At the r²SCAN+rVV10 level, CsZnScS3 (No. 62) shows a total magnetic moment per atom of 0.00 Bohr magnetons per atom. At the r²SCAN+U level, CuSc3O5 (No. 55) shows a calculated density of 4.29 g/cm^3 and an E_hull (compound itself excluded from the hull) of 103 meV per atom. According to r2SCAN, Hf4B2BiS (No. 187) has a G-modulus of 89 GPa and a modulus of elasticity of 219 GPa. According to r²SCAN+rVV10, Bi2HgO4 (No. 12) has a G-modulus of 20 GPa and a modulus of elasticity of 54 GPa.